According to r2SCAN+rVV10, the etch step *Al + *OH + HCl(g) → *Al-Cl + H2O(g) (HCl turning OH into H2O) on hydroxylated (0001) surface of α-Al<sub>2</sub>O<sub>3</sub>, with terminal and bridging OH at 5.1 and 5.1 nm⁻² respectively (A<sub>cell</sub> = 1.37 nm²) has a length of the new aluminum–chlorine bond in the reaction product of 2.11 Å.